[WC] ordered HfS0.4Se1.6 (P-3m1, trigonal), P-3m1 ordered phase, 20% dissimilar pairs: calculated E_g (direct) = 1.116 eV